{"formula": "Y4CuZn", "sg": "#123", "xc": "MACE-MPA-0 (machine-learned potential)", "bulk elastic modulus [GPa]": 51}
{"formula": "KAlSiO4", "sg": "#82", "case": "+3.6% biaxial strain in the (110) plane, other dimensions held", "xc": "r²SCAN", "strain-induced change in total energy [meV/atom]": 16.01, "average of the two in-plane principal stresses (tension taken as positive) [GPa]": 4.346}